Relaxed structures from a DFT study of interstitial F in a stack of monoclinic ZrO2(010) between TiN(001) electrodes with 5.5 more O per nm²

They can include metastable forms and reference structures, such as a clean host or a free molecule. Learned potentials proposed many of the starting structures, and made any amorphous part.

A periodic cell (FN60O124Ti60Zr56), relaxed in r2SCAN:
301
Lattice="10.6607 0 0 3.6445 10.1684 0 0.5174 -0.2549 30.6042" pbc="T T T"
Ti 9.846 6.637 0.035
N 4.817 1.275 0.126
N 11.212 2.213 0.098
N 7.197 2.995 0.138
N 11.929 6.377 0.111
N 6.09 9.817 0.086
N 8.904 0.393 0.178
N 3.034 3.839 0.159
N 9.532 4.668 0.227
N 5.371 5.595 0.173
N 7.81 7.207 0.211
N 3.651 8.093 0.179
N 10.194 8.901 0.201
Ti 11.297 2.108 2.113
N 5.093 3.425 2.14
N 11.623 4.249 2.116
N 8.119 9.348 2.134
Ti 6.022 9.839 2.141
N 0.334 0.039 2.188
Ti 8.95 0.471 2.163
N 6.855 0.881 2.166
Ti 4.761 1.31 2.154
N 2.706 1.719 2.166
N 9.23 2.558 2.208
Ti 7.173 2.965 2.19
Ti 3.025 3.799 2.186
Ti 9.535 4.622 2.227
N 7.464 5.109 2.192
Ti 5.383 5.549 2.236
N 3.331 5.982 2.18
Ti 11.947 6.38 2.225
N 9.87 6.783 2.197
Ti 7.8 7.227 2.244
N 5.731 7.681 2.172
Ti 3.658 8.144 2.197
N 12.246 8.505 2.166
Ti 10.201 8.964 2.231
Ti 11.636 4.252 4.133
Ti 8.107 9.348 4.247
Ti 0.33 0.031 4.32
N 8.917 0.456 4.312
Ti 6.857 0.877 4.301
N 4.783 1.294 4.272
Ti 2.696 1.715 4.297
N 11.31 2.139 4.294
N 7.165 2.997 4.287
Ti 5.076 3.419 4.272
N 3.014 3.832 4.312
N 9.554 4.681 4.347
Ti 7.466 5.119 4.283
N 5.389 5.552 4.314
Ti 3.309 5.955 4.323
Ti 9.869 6.777 4.327
N 7.788 7.231 4.331
Ti 5.719 7.665 4.285
N 3.653 8.076 4.326
Ti 12.241 8.51 4.297
N 10.173 8.922 4.311
N 6.039 9.771 4.278
Ti 9.265 2.576 4.386
N 11.931 6.371 4.363
F 11.656 4.046 6.241
Ti 8.891 0.43 6.418
N 6.852 0.877 6.435
Ti 4.782 1.223 6.366
N 2.726 1.68 6.412
Ti 11.346 1.909 6.448
Ti 7.096 2.962 6.372
N 5.103 3.402 6.422
N 7.431 5.134 6.421
Ti 5.416 5.588 6.419
Ti 7.769 7.291 6.432
Ti 3.694 8.126 6.436
Ti 10.135 8.967 6.407
N 8.103 9.34 6.407
Ti 6.066 9.732 6.418
N 0.325 -0.004 6.493
N 9.265 2.597 6.492
Ti 3.198 3.76 6.45
Ti 9.319 4.757 6.457
N 3.288 5.935 6.494
Ti 11.959 6.558 6.469
N 9.854 6.806 6.476
N 5.716 7.662 6.464
N 12.242 8.547 6.455
N 11.584 5.515 8.217
N 4.856 1.287 8.396
N 11.365 2.099 8.424
N 3.153 3.604 8.378
N 5.39 5.513 8.414
N 6.016 9.759 8.429
Ti 9.157 2.646 8.475
N 7.133 2.982 8.482
N 9.251 4.665 8.462
N 12.049 6.723 8.548
N 7.821 7.225 8.528
N 10.154 8.982 8.457
N 8.891 0.507 8.572
Ti 5.119 3.375 8.617
N 3.708 8.121 8.608
Ti 6.812 0.922 8.728
Ti 9.921 6.591 8.68
Ti 12.164 8.638 8.724
Ti 0.282 0.11 8.836
Ti 7.365 5.142 8.842
Ti 2.918 1.496 8.938
Ti 5.751 7.797 8.872
Ti 3.465 6.131 8.961
Ti 8.238 9.191 9.111
Ti 12.004 3.808 9.326
O 3.694 0.436 10.336
O 2.308 5.215 10.306
O 5.043 3.399 10.545
O 10.142 6.241 10.527
O 6.751 0.872 10.608
O 2.349 2.527 10.551
O 7.387 4.985 10.645
O 4.47 6.264 10.603
O 6.213 8.221 10.58
O 11.962 8.69 10.607
O 10.742 0.522 10.663
O 10.755 3.619 10.698
O 8.942 8.64 10.77
O 8.531 2.511 11.12
Zr 8.777 0.379 11.553
Zr 9.147 4.598 11.599
Zr 3.637 4.549 11.652
Zr 6.47 2.588 11.88
Zr 11.555 2.176 12.039
Zr 10.619 7.613 11.995
Zr 7.895 9.85 12.028
Zr 5.323 7.32 12.18
O 4.939 1.356 12.854
O 9.13 6.286 12.859
O 2.329 3.606 13.043
O 3.736 6.146 12.961
O 2.234 0.987 13.125
O 10.087 1.112 13.051
O 5.05 3.766 13.146
O 12.08 8.91 13.081
O 7.481 1.155 13.201
O 10.365 3.651 13.196
O 7.703 3.769 13.187
O 4.198 8.655 13.184
O 6.797 8.65 13.215
O 11.698 6.355 13.294
O 9.443 8.84 13.254
O 6.432 6.221 13.435
Zr 13.335 7.473 14.114
Zr 3.637 2.335 14.169
Zr 8.944 2.374 14.238
Zr 8.088 7.323 14.252
Zr 11.6 4.685 14.61
Zr 5.386 9.675 14.62
Zr 6.266 4.59 14.671
Zr 10.768 9.739 14.664
O 3.467 0.627 15.319
O 8.739 0.687 15.446
O 2.569 5.765 15.369
O 7.921 5.706 15.46
O 2.162 3.246 15.68
O 4.817 3.238 15.685
O 10.171 3.275 15.723
O 3.934 8.343 15.698
O 9.289 8.323 15.737
O 11.944 8.344 15.715
O 7.496 3.21 15.773
O 6.598 8.334 15.767
O 0.796 0.675 15.992
O 6.089 0.676 16.015
O 10.595 5.754 16.021
O 5.267 5.725 16.065
Zr 8.932 4.613 16.845
Zr 3.568 4.65 16.767
Zr 8.05 9.708 16.793
Zr 13.401 9.717 16.796
Zr 11.557 2.355 17.217
Zr 5.346 7.428 17.24
Zr 10.687 7.438 17.238
Zr 6.204 2.339 17.252
O 4.49 1.254 17.945
O 3.63 6.346 17.944
O 9.856 1.264 17.959
O 8.998 6.338 17.974
O 2.314 3.729 18.255
O 4.979 3.732 18.34
O 7.651 3.724 18.311
O 4.13 8.825 18.346
O 6.797 8.81 18.291
O 9.459 8.825 18.349
O 12.127 8.813 18.267
O 10.324 3.734 18.351
O 7.158 1.247 18.675
O 1.834 1.25 18.657
O 6.299 6.337 18.688
O 11.635 6.341 18.682
Zr 3.536 2.34 19.388
Zr 8.881 2.325 19.403
Zr 8.017 7.419 19.404
Zr 13.352 7.425 19.398
Zr 6.249 4.62 19.843
Zr 11.579 4.629 19.838
Zr 5.398 9.709 19.84
Zr 10.722 9.703 19.843
O 3.472 0.617 20.543
O 8.797 0.613 20.549
O 2.646 5.695 20.537
O 7.968 5.694 20.549
O 2.141 3.229 20.935
O 4.808 3.221 20.879
O 10.13 3.228 20.88
O 3.959 8.305 20.884
O 6.616 8.309 20.949
O 9.285 8.303 20.886
O 11.95 8.305 20.936
O 7.474 3.229 20.975
O 0.779 0.626 21.26
O 6.137 0.607 21.288
O 5.308 5.688 21.304
O 10.626 5.691 21.294
Zr 3.584 4.605 22.001
Zr 8.907 4.603 22.02
Zr 8.048 9.688 22.003
Zr 13.393 9.695 21.998
Zr 6.198 2.338 22.44
Zr 11.517 2.352 22.427
Zr 10.67 7.415 22.428
Zr 5.351 7.406 22.451
O 4.499 1.226 23.148
O 9.815 1.233 23.192
O 3.626 6.316 23.155
O 8.946 6.33 23.156
O 2.306 3.732 23.484
O 7.659 3.72 23.548
O 10.312 3.73 23.533
O 4.094 8.785 23.521
O 6.77 8.778 23.487
O 9.433 8.793 23.529
O 12.097 8.802 23.466
O 4.982 3.712 23.55
O 1.83 1.234 23.79
O 7.167 1.269 23.871
O 6.269 6.304 23.926
O 11.631 6.317 23.869
Zr 3.519 2.315 24.572
Zr 8.893 2.335 24.642
Zr 7.972 7.373 24.606
Zr 13.303 7.372 24.584
Zr 5.304 9.739 25.011
Zr 10.676 9.723 24.97
Zr 6.27 4.571 25.101
Zr 11.597 4.63 25.075
O 3.324 0.625 25.726
O 7.908 5.731 25.841
O 8.631 0.706 25.882
O 2.607 5.686 25.873
O 10.21 3.291 26.049
O 3.833 8.307 26.04
O 4.825 3.128 26.072
O 2.178 3.167 26.117
O 9.199 8.302 26.079
O 11.878 8.387 26.081
O 6.482 8.352 26.186
O 5.867 0.556 26.32
O 11.233 0.676 26.297
O 7.519 3.244 26.296
O 10.56 5.851 26.393
O 5.18 5.599 26.456
Zr 7.89 9.676 27.187
Zr 13.301 9.67 27.234
Zr 3.586 4.398 27.28
Zr 9.068 4.68 27.268
Zr 6.213 2.129 27.544
Zr 5.107 7.33 27.495
Zr 11.554 2.262 27.628
Zr 10.576 7.64 27.579
O 4.418 1.149 28.362
O 4.192 8.912 28.459
O 2.074 0.79 28.649
O 9.998 3.293 28.558
O 2.042 3.769 28.61
O 3.865 5.99 28.645
O 12.246 8.367 28.624
O 7.422 0.934 28.664
O 10.201 0.969 28.685
O 5.268 3.52 28.68
O 9.113 8.777 28.654
O 7.748 4.799 28.761
O 10.102 6.151 28.795
O 6.554 7.555 28.783
Ti 0.742 -0.13 29.951
Ti 3.333 1.226 30.03
Ti 9.767 2.367 30.215
Ti 7.36 0.732 30.457
Ti 7.942 4.858 30.519
Ti 3.85 5.868 30.525
Ti 12.654 8.252 30.545
Ti 5.484 3.319 30.56
Ti 12.255 3.982 30.582
Ti 6.315 7.406 30.587
Ti 8.773 8.979 30.554

A periodic cell (FN60O124Ti60Zr56), relaxed in r2SCAN:
301
Lattice="10.6607 0 0 3.6445 10.1684 0 0.5174 -0.2549 30.6042" pbc="T T T"
Ti 9.889 6.657 0.041
N 4.86 1.309 0.135
N 11.264 2.238 0.101
N 7.244 3.024 0.148
N 11.976 6.404 0.119
N 6.141 9.842 0.094
N 8.948 0.419 0.186
N 3.084 3.875 0.169
N 9.577 4.693 0.236
N 5.421 5.622 0.18
N 7.858 7.236 0.216
N 3.699 8.126 0.18
N 10.241 8.935 0.211
Ti 11.345 2.135 2.108
N 11.678 4.28 2.121
N 8.17 9.379 2.143
N 0.384 0.076 2.199
Ti 8.995 0.502 2.179
N 6.904 0.911 2.18
Ti 4.824 1.34 2.164
N 2.756 1.754 2.178
N 9.285 2.587 2.21
Ti 7.22 3.01 2.21
N 5.146 3.456 2.151
Ti 3.084 3.822 2.196
Ti 9.58 4.66 2.243
N 7.516 5.138 2.204
Ti 5.442 5.58 2.244
N 3.384 6.018 2.181
Ti 11.996 6.419 2.221
N 9.92 6.817 2.207
N 5.783 7.714 2.175
Ti 3.717 8.184 2.199
N 12.294 8.538 2.172
Ti 10.242 8.987 2.243
Ti 6.077 9.875 2.162
Ti 7.844 7.248 2.256
Ti 11.687 4.284 4.138
Ti 0.377 0.088 4.336
N 8.97 0.503 4.333
Ti 6.909 0.911 4.324
N 4.834 1.327 4.284
Ti 2.757 1.755 4.31
N 11.364 2.184 4.316
N 7.234 3.021 4.318
Ti 5.143 3.439 4.295
N 3.075 3.871 4.309
Ti 7.53 5.144 4.314
N 5.452 5.582 4.319
Ti 3.358 5.989 4.315
N 11.985 6.406 4.335
Ti 9.932 6.805 4.34
N 7.845 7.26 4.339
Ti 5.762 7.703 4.295
N 3.705 8.123 4.323
Ti 12.299 8.544 4.299
N 10.227 8.957 4.32
Ti 8.159 9.386 4.259
N 6.089 9.809 4.286
Ti 9.321 2.618 4.369
N 9.615 4.705 4.39
F 11.809 4.196 6.246
Ti 8.933 0.501 6.448
Ti 4.84 1.266 6.385
N 2.778 1.74 6.423
Ti 7.188 2.993 6.412
Ti 3.264 3.795 6.419
N 7.499 5.154 6.449
Ti 5.47 5.62 6.413
Ti 7.811 7.297 6.423
Ti 3.75 8.174 6.429
Ti 10.174 8.989 6.418
N 8.15 9.368 6.42
Ti 6.118 9.772 6.41
N 0.368 0.052 6.507
N 6.897 0.902 6.471
Ti 11.368 1.969 6.518
N 9.343 2.62 6.494
N 5.176 3.43 6.452
Ti 9.447 4.733 6.504
N 3.353 5.988 6.472
Ti 12.039 6.658 6.463
N 9.915 6.823 6.487
N 5.761 7.696 6.463
N 12.294 8.603 6.461
N 10.526 4.772 8.282
N 4.86 1.312 8.406
N 3.148 3.81 8.386
N 5.426 5.577 8.426
N 12.064 6.722 8.393
N 6.051 9.764 8.427
N 11.538 2.006 8.46
N 7.826 7.26 8.516
N 10.179 8.935 8.473
N 8.916 0.56 8.618
N 7.165 2.962 8.55
Ti 5.169 3.423 8.615
N 9.23 4.602 8.614
N 3.697 8.146 8.588
Ti 6.812 0.88 8.72
Ti 10.018 6.682 8.656
Ti 12.262 8.593 8.739
Ti 0.346 0.12 8.827
Ti 7.354 5.278 8.823
Ti 5.71 7.788 8.831
Ti 2.94 1.507 8.946
Ti 3.354 6.043 8.879
Ti 9.027 2.581 9.086
Ti 8.239 9.197 9.079
Ti 12.028 3.842 9.313
O 3.659 0.438 10.349
O 2.132 5.228 10.346
O 5.039 3.376 10.543
O 10.572 3.461 10.548
O 10.147 6.223 10.526
O 6.721 0.782 10.637
O 2.354 2.594 10.592
O 7.341 5.138 10.641
O 4.349 6.163 10.589
O 6.108 8.18 10.562
O 11.994 8.608 10.614
O 10.708 0.514 10.672
O 8.892 8.597 10.756
O 8.415 2.517 10.969
Zr 8.733 0.276 11.559
Zr 3.56 4.487 11.6
Zr 9.074 4.643 11.553
Zr 6.36 2.494 11.905
Zr 11.505 2.169 12.019
Zr 10.58 7.577 11.994
Zr 7.844 9.785 12.011
Zr 5.249 7.241 12.143
O 9.082 6.269 12.849
O 4.875 1.29 12.872
O 10.015 1.12 13.012
O 3.672 6.083 12.959
O 2.152 0.963 13.129
O 2.252 3.583 13.057
O 4.969 3.708 13.136
O 7.635 3.709 13.123
O 10.305 3.652 13.129
O 12.041 8.885 13.074
O 7.447 1.117 13.179
O 4.148 8.601 13.161
O 6.737 8.603 13.198
O 11.642 6.337 13.307
O 9.398 8.809 13.25
O 6.379 6.18 13.421
Zr 13.301 7.423 14.108
Zr 3.563 2.304 14.171
Zr 8.892 2.362 14.221
Zr 8.032 7.299 14.251
Zr 6.208 4.556 14.648
Zr 11.554 4.651 14.593
Zr 5.339 9.629 14.6
Zr 10.723 9.708 14.661
O 3.417 0.587 15.311
O 8.703 0.663 15.423
O 2.52 5.729 15.371
O 7.88 5.663 15.432
O 2.12 3.212 15.679
O 4.769 3.206 15.678
O 7.45 3.181 15.746
O 10.134 3.253 15.687
O 3.894 8.31 15.686
O 9.247 8.295 15.73
O 11.903 8.321 15.708
O 6.561 8.294 15.755
O 0.756 0.642 15.978
O 6.052 0.649 16.008
O 10.556 5.726 16.016
O 5.231 5.692 16.055
Zr 3.53 4.622 16.764
Zr 8.897 4.593 16.83
Zr 8.011 9.684 16.785
Zr 13.364 9.694 16.78
Zr 6.169 2.315 17.244
Zr 11.523 2.321 17.21
Zr 5.312 7.398 17.236
Zr 10.654 7.411 17.232
O 4.456 1.233 17.934
O 9.817 1.243 17.941
O 3.598 6.322 17.936
O 8.958 6.316 17.958
O 2.284 3.704 18.251
O 4.95 3.709 18.335
O 7.62 3.701 18.294
O 10.295 3.71 18.334
O 4.1 8.802 18.337
O 6.765 8.788 18.281
O 9.43 8.801 18.344
O 12.098 8.792 18.259
O 1.803 1.228 18.651
O 7.127 1.228 18.669
O 6.27 6.317 18.683
O 11.604 6.32 18.678
Zr 3.511 2.322 19.387
Zr 8.855 2.309 19.396
Zr 7.992 7.402 19.401
Zr 13.326 7.408 19.394
Zr 6.226 4.599 19.838
Zr 11.556 4.606 19.831
Zr 5.374 9.687 19.834
Zr 10.7 9.682 19.836
O 3.454 0.596 20.533
O 8.782 0.595 20.536
O 2.627 5.676 20.529
O 7.952 5.674 20.538
O 2.124 3.211 20.931
O 4.79 3.205 20.875
O 10.113 3.212 20.869
O 3.94 8.29 20.877
O 6.599 8.291 20.942
O 9.267 8.287 20.881
O 11.932 8.29 20.93
O 7.457 3.212 20.967
O 0.769 0.61 21.259
O 6.125 0.591 21.285
O 5.295 5.672 21.301
O 10.614 5.675 21.291
Zr 3.57 4.594 21.999
Zr 8.896 4.592 22.015
Zr 8.035 9.676 21.999
Zr 13.379 9.685 21.993
Zr 6.187 2.324 22.44
Zr 11.508 2.338 22.428
Zr 10.66 7.4 22.428
Zr 5.34 7.392 22.452
O 4.488 1.216 23.143
O 8.937 6.321 23.149
O 9.804 1.225 23.185
O 3.616 6.307 23.151
O 2.301 3.721 23.483
O 4.977 3.702 23.549
O 7.652 3.71 23.542
O 10.307 3.722 23.528
O 4.087 8.777 23.52
O 6.762 8.77 23.48
O 9.426 8.783 23.53
O 12.09 8.794 23.462
O 1.826 1.228 23.793
O 7.159 1.262 23.872
O 6.265 6.296 23.922
O 11.629 6.311 23.868
Zr 3.519 2.308 24.577
Zr 8.891 2.332 24.643
Zr 7.969 7.37 24.609
Zr 13.302 7.373 24.588
Zr 5.307 9.731 25.013
Zr 10.674 9.715 24.969
Zr 6.271 4.566 25.102
Zr 11.599 4.624 25.073
O 3.332 0.615 25.731
O 7.914 5.722 25.831
O 8.636 0.702 25.877
O 2.611 5.686 25.873
O 10.217 3.284 26.047
O 3.84 8.306 26.044
O 4.831 3.129 26.075
O 2.188 3.169 26.118
O 9.198 8.291 26.085
O 11.887 8.387 26.078
O 6.489 8.343 26.175
O 5.873 0.542 26.326
O 11.245 0.678 26.3
O 7.527 3.241 26.297
O 10.565 5.848 26.392
O 5.191 5.607 26.454
Zr 7.891 9.66 27.205
Zr 13.315 9.682 27.239
Zr 3.602 4.411 27.278
Zr 9.082 4.678 27.266
Zr 6.225 2.115 27.543
Zr 5.121 7.338 27.508
Zr 11.578 2.265 27.634
Zr 10.592 7.648 27.584
O 4.44 1.147 28.367
O 4.208 8.926 28.458
O 10.032 3.313 28.565
O 2.077 3.776 28.615
O 12.267 8.383 28.626
O 2.1 0.798 28.651
O 7.454 0.953 28.668
O 10.225 0.984 28.688
O 5.308 3.522 28.685
O 3.901 5.994 28.654
O 9.152 8.795 28.658
O 7.782 4.833 28.767
O 10.15 6.163 28.804
O 6.588 7.608 28.774
Ti 0.772 -0.111 29.952
Ti 3.368 1.241 30.036
Ti 9.807 2.4 30.232
Ti 7.41 0.763 30.465
Ti 7.986 4.884 30.527
Ti 3.903 5.893 30.545
Ti 12.694 8.285 30.545
Ti 5.533 3.339 30.556
Ti 12.305 4.008 30.583
Ti 6.368 7.444 30.589
Ti 8.823 9.013 30.57

A periodic cell (FN60O124Ti60Zr56), relaxed in r2SCAN:
301
Lattice="10.6607 0 0 3.6445 10.1684 0 0.5174 -0.2549 30.6042" pbc="T T T"
Ti 9.845 6.686 0.028
N 4.824 1.335 0.137
N 11.236 2.25 0.09
N 7.212 3.04 0.143
N 11.947 6.428 0.099
N 6.108 9.865 0.092
N 8.923 0.447 0.177
N 3.045 3.884 0.164
N 9.537 4.721 0.207
N 5.388 5.637 0.175
N 7.827 7.255 0.203
N 3.676 8.151 0.174
N 10.211 8.964 0.202
Ti 11.322 2.142 2.091
N 11.637 4.308 2.1
N 8.134 9.406 2.141
N 0.362 0.093 2.201
Ti 8.971 0.516 2.184
N 6.868 0.935 2.179
Ti 4.784 1.365 2.173
N 2.725 1.771 2.201
N 9.253 2.607 2.203
Ti 7.16 3.02 2.207
N 5.107 3.469 2.161
Ti 3.062 3.834 2.203
Ti 9.512 4.656 2.181
N 7.476 5.151 2.192
Ti 5.399 5.59 2.241
N 3.348 6.037 2.177
Ti 11.981 6.485 2.178
N 9.89 6.836 2.185
N 5.749 7.736 2.175
Ti 3.7 8.213 2.201
N 12.272 8.564 2.158
Ti 10.208 9.025 2.236
Ti 6.048 9.899 2.167
Ti 7.803 7.274 2.251
Ti 11.661 4.237 4.08
N 9.501 4.721 4.235
N 11.983 6.522 4.216
N 8.957 0.53 4.338
Ti 6.901 0.911 4.326
N 4.802 1.344 4.302
Ti 2.707 1.798 4.336
N 11.333 2.212 4.345
N 7.188 3.034 4.319
Ti 5.072 3.474 4.324
Ti 7.487 5.169 4.29
N 5.404 5.59 4.328
Ti 3.316 5.981 4.312
Ti 9.873 6.878 4.288
N 7.81 7.275 4.331
Ti 5.748 7.691 4.295
N 3.681 8.146 4.333
Ti 12.267 8.604 4.288
N 10.204 8.979 4.319
Ti 8.137 9.388 4.261
N 6.061 9.822 4.301
Ti 0.354 0.142 4.359
Ti 9.306 2.615 4.356
N 3.013 3.894 4.373
F 11.204 5.012 5.814
Ti 4.843 1.282 6.407
Ti 7.204 2.977 6.416
N 7.483 5.153 6.438
Ti 5.425 5.602 6.431
Ti 7.786 7.326 6.408
Ti 3.732 8.132 6.44
Ti 10.152 9.033 6.413
N 8.133 9.382 6.416
Ti 6.08 9.76 6.443
N 0.364 0.022 6.507
Ti 8.957 0.516 6.453
N 6.9 0.914 6.476
N 2.795 1.679 6.451
N 9.332 2.631 6.544
N 5.163 3.421 6.463
N 3.304 5.977 6.523
Ti 11.99 6.678 6.51
N 9.843 6.906 6.5
N 5.74 7.686 6.466
N 12.282 8.616 6.474
Ti 3.085 3.788 6.617
Ti 9.384 4.731 6.564
Ti 11.409 2.089 6.7
N 11.966 3.795 7.295
N 4.904 1.29 8.427
N 5.454 5.551 8.415
N 11.936 6.67 8.398
N 6.076 9.713 8.445
N 7.251 2.995 8.537
N 9.381 4.775 8.469
N 7.831 7.271 8.528
N 10.173 8.969 8.485
N 0.863 1.832 8.628
Ti 5.228 3.409 8.621
N 3.341 3.651 8.569
N 3.679 8.075 8.608
N 8.947 0.538 8.654
Ti 9.91 6.761 8.679
Ti 12.205 8.587 8.746
Ti 6.873 0.892 8.751
Ti 7.431 5.215 8.806
Ti 0.326 0.017 8.921
Ti 3.357 6.082 8.889
Ti 5.761 7.724 8.851
Ti 2.992 1.447 9.003
Ti 9.18 2.658 8.987
Ti 8.252 9.191 9.106
Ti 12.072 3.756 9.169
O 2.156 5.202 10.261
O 3.693 0.399 10.38
O 10.592 3.449 10.459
O 10.165 6.223 10.52
O 6.758 0.782 10.639
O 2.399 2.568 10.621
O 5.138 3.371 10.572
O 7.43 5.102 10.61
O 4.38 6.141 10.576
O 6.13 8.14 10.571
O 11.984 8.59 10.612
O 10.738 0.39 10.749
O 8.92 8.588 10.779
O 8.474 2.508 10.979
Zr 3.567 4.443 11.53
Zr 8.763 0.274 11.563
Zr 9.137 4.611 11.551
Zr 6.417 2.501 11.917
Zr 11.54 2.158 12.011
Zr 10.599 7.563 12
Zr 7.884 9.775 12.059
Zr 5.256 7.212 12.152
O 4.917 1.285 12.887
O 3.661 6.068 12.921
O 9.103 6.25 12.852
O 10.052 1.108 13.03
O 2.278 3.572 13.046
O 2.183 0.951 13.116
O 10.352 3.635 13.106
O 4.991 3.705 13.141
O 7.677 3.708 13.139
O 12.065 8.87 13.073
O 7.483 1.103 13.189
O 4.173 8.581 13.171
O 6.758 8.584 13.205
O 11.657 6.322 13.31
O 9.422 8.794 13.265
O 6.396 6.161 13.421
Zr 13.322 7.405 14.099
Zr 3.591 2.307 14.161
Zr 8.925 2.346 14.221
Zr 8.053 7.276 14.252
Zr 11.581 4.642 14.589
Zr 5.358 9.622 14.598
Zr 6.226 4.539 14.65
Zr 10.751 9.7 14.666
O 3.441 0.578 15.299
O 8.723 0.656 15.432
O 2.542 5.718 15.366
O 7.892 5.655 15.442
O 2.143 3.203 15.676
O 4.789 3.195 15.682
O 10.158 3.249 15.678
O 3.911 8.301 15.687
O 9.262 8.283 15.734
O 11.923 8.31 15.709
O 7.472 3.168 15.751
O 6.577 8.288 15.755
O 0.777 0.634 15.978
O 6.072 0.637 16.011
O 10.575 5.718 16.014
O 5.246 5.683 16.052
Zr 3.549 4.614 16.763
Zr 8.916 4.584 16.829
Zr 8.026 9.678 16.779
Zr 13.383 9.683 16.781
Zr 6.185 2.307 17.241
Zr 11.54 2.314 17.206
Zr 5.326 7.392 17.23
Zr 10.667 7.404 17.227
O 4.47 1.226 17.932
O 9.835 1.237 17.941
O 3.612 6.315 17.935
O 8.974 6.307 17.96
O 2.298 3.699 18.249
O 4.965 3.703 18.333
O 7.635 3.697 18.295
O 10.311 3.703 18.329
O 4.114 8.796 18.335
O 6.778 8.784 18.279
O 9.442 8.794 18.343
O 12.11 8.787 18.258
O 1.818 1.223 18.646
O 7.142 1.222 18.666
O 6.284 6.312 18.678
O 11.618 6.315 18.674
Zr 3.524 2.317 19.381
Zr 8.867 2.303 19.39
Zr 8.004 7.398 19.394
Zr 13.337 7.403 19.389
Zr 6.237 4.597 19.834
Zr 11.566 4.604 19.826
Zr 5.384 9.683 19.83
Zr 10.709 9.678 19.831
O 3.461 0.595 20.531
O 8.788 0.593 20.535
O 2.634 5.674 20.526
O 7.958 5.674 20.537
O 2.132 3.209 20.926
O 4.797 3.204 20.871
O 10.12 3.212 20.865
O 3.948 8.288 20.874
O 6.607 8.289 20.938
O 9.274 8.286 20.879
O 11.94 8.287 20.926
O 7.466 3.21 20.964
O 0.773 0.609 21.252
O 6.131 0.59 21.28
O 5.301 5.671 21.295
O 10.62 5.675 21.285
Zr 3.576 4.593 21.993
Zr 8.901 4.592 22.009
Zr 8.041 9.677 21.993
Zr 13.385 9.684 21.988
Zr 6.19 2.326 22.431
Zr 11.511 2.338 22.419
Zr 5.344 7.392 22.443
Zr 10.663 7.401 22.42
O 4.493 1.217 23.139
O 3.62 6.307 23.145
O 8.94 6.321 23.145
O 9.808 1.226 23.181
O 2.303 3.724 23.476
O 4.98 3.703 23.544
O 7.654 3.714 23.538
O 10.31 3.722 23.522
O 4.09 8.777 23.512
O 6.764 8.771 23.475
O 9.429 8.784 23.525
O 12.091 8.797 23.456
O 1.831 1.229 23.782
O 7.162 1.265 23.864
O 6.267 6.299 23.917
O 11.632 6.312 23.859
Zr 3.52 2.312 24.567
Zr 8.891 2.336 24.633
Zr 7.97 7.372 24.598
Zr 13.303 7.374 24.576
Zr 5.307 9.735 25.001
Zr 10.672 9.723 24.962
Zr 6.269 4.569 25.095
Zr 11.598 4.628 25.065
O 3.329 0.622 25.722
O 7.911 5.729 25.826
O 8.631 0.709 25.871
O 2.61 5.69 25.865
O 10.211 3.293 26.04
O 3.838 8.309 26.033
O 4.824 3.136 26.068
O 2.183 3.173 26.109
O 9.192 8.301 26.077
O 11.883 8.39 26.068
O 6.485 8.35 26.17
O 5.872 0.551 26.324
O 11.238 0.684 26.284
O 7.52 3.247 26.29
O 10.563 5.856 26.381
O 5.191 5.61 26.453
Zr 7.884 9.67 27.194
Zr 13.31 9.682 27.22
Zr 3.595 4.416 27.272
Zr 9.076 4.69 27.257
Zr 6.21 2.133 27.54
Zr 5.116 7.345 27.497
Zr 11.562 2.272 27.616
Zr 10.578 7.659 27.57
O 4.422 1.157 28.357
O 4.194 8.931 28.447
O 2.08 0.805 28.635
O 10.014 3.316 28.553
O 2.059 3.781 28.602
O 3.882 6.009 28.644
O 12.245 8.405 28.616
O 7.43 0.974 28.673
O 10.207 0.988 28.67
O 5.275 3.53 28.684
O 7.754 4.838 28.747
O 9.135 8.809 28.653
O 10.115 6.178 28.785
O 6.569 7.624 28.774
Ti 0.758 -0.105 29.938
Ti 3.342 1.258 30.016
Ti 9.778 2.388 30.207
Ti 7.375 0.781 30.466
Ti 7.941 4.9 30.503
Ti 3.883 5.92 30.531
Ti 12.663 8.324 30.525
Ti 5.495 3.342 30.564
Ti 12.29 4.021 30.561
Ti 6.34 7.468 30.588
Ti 8.791 9.035 30.561
